Computed values

Task: estimate the HSE06-D3(BJ)//r2SCAN+rVV10 result for the reaction [C6H5O]* + Ru(EtCp)2 → EtCp* + [C6H5O]Ru(EtCp) (Ru(EtCp)2 = bis(ethylcyclopentadienyl)ruthenium) at a full inhibitor layer of phenol (bound by phenol + OH* → C6H5O* + H2O; 4.1 per nm²), less one molecule per cell, on amorphous SiO2 surface with an OH density of 4.1 nm⁻² (cell footprint 1.45 nm²) (remark: not checked against measurements; from a constrained structure, not a true saddle; one patch of a glass that a learned potential made; the slab has a lower form).
Answer: apparent activation energy relative to the separated reactants 4.03 eV and activation energy from the adsorbed state 4.96 eV

Q: What does HSE06-D3(BJ)//r2SCAN+rVV10 give for the reaction [C4H9S]* + Y(MeCp)3 → MeCp* + [C4H9S]Y(MeCp)2 (Y(MeCp)3 = tris(methylcyclopentadienyl)yttrium) at a full inhibitor layer of butanethiol (bound by BuSH + OH* → C4H9S* + H2O; 3.3 per nm²) on amorphous HfO2 with 6.7 OH per nm² (1.19 nm² cell) (remark: not checked against measurements; crowded by its periodic images; from a constrained structure, not a true saddle; one patch of a glass that a learned potential made)?
A: The activation energy from the adsorbed state is 1.35 eV.

Task: estimate the transition-state theory on r2SCAN+rVV10 result for the reaction HfCl4 → HfCl3* + Cl* at a full inhibitor layer of N,N-dimethylaniline (bound by PhNMe2 → C8H10N* + ½ H2; 1.9 per nm²) on clean Ru(0001) surface (surface cell area 1.57 nm², p = 10 Pa) (remark: not checked against measurements; from a constrained structure, not a true saddle; the inhibitors move aside, over an unknown barrier; the top may be a constrained point on the way into the layer; with estimated vibrations).
Answer: log₁₀ of the Arrhenius prefactor for the surface reaction starting from the adsorbed state, in s⁻¹, at 250 °C 12.4

Q: What does transition-state theory on r2SCAN+rVV10 give for the reaction [C4H10Si]H* + Ru(EtCp)2 → [C4H10Si]Ru(EtCp)* + EtCpH (Ru(EtCp)2 = bis(ethylcyclopentadienyl)ruthenium) at a full inhibitor layer of butylsilane (bound by SiH3(nBu) → SiC4H11* + ½ H2; 6.1 per nm²), less one molecule per cell, on clean Cu(111) surface (surface cell area 1.48 nm², p = 10 Pa) (remark: not checked against measurements; from a constrained structure, not a true saddle; its electronic state is in doubt; with estimated vibrations)?
A: The log₁₀ of the Arrhenius prefactor for the surface reaction starting from the adsorbed state, in s⁻¹, at 250 °C is 13.9 and the log k (base 10, k in s⁻¹) for the surface reaction from the adsorbed state at 250 °C is -44.0.

Q: What does transition-state theory on optB88-vdW//r2SCAN+rVV10 give for the reaction C7H18NSi* → CH2* + C6H16NSi* at a full inhibitor layer of (diethylamino)trimethylsilane (bound by SiMe3(NEt2) → SiC7H18N* + ½ H2; 2.0 per nm²) on clean W(110) surface (cell footprint 1.48 nm²) (remark: r2SCAN+rVV10 missed its lab check on layers' densities and losses; faster ways of decomposing weren't searched; the product can fall back, so it assumes a further step that takes 1 s; the products may lie far above their lowest places; with estimated vibrations)?
A: The lg(r_net / s⁻¹) per site, competing pathways excluded, T = 150 °C is 4.7, the lg(r_net / s⁻¹) per site, competing pathways excluded, T = 250 °C is 3.7, the lg(r_net / s⁻¹) per site, competing pathways excluded, T = 350 °C is 2.9 and the lg(r_net / s⁻¹) per site, competing pathways excluded, T = 450 °C is 2.4.

Task: estimate the r2SCAN+rVV10 result for MoCl5 adsorbed on a full inhibitor layer of diethyl disulfide (bound by Et2S2 → 2 C2H5S*; 2.8 per nm²) on bare TiN(100) (1.78 nm² cell) (remark: its electronic state is in doubt; the adsorbed precursor is ionized, so this holds only at about one per cell).
Answer: minimum interatomic distance between Cl of the adsorbed molecule and S of the inhibitor layer 3.41 Å, vertical position of the precursor's Mo atom relative to the topmost non-hydrogen atom of the unperturbed layer, positive above 2.0 Å and net charge of the adsorbed molecule by Bader charge analysis -0.77 e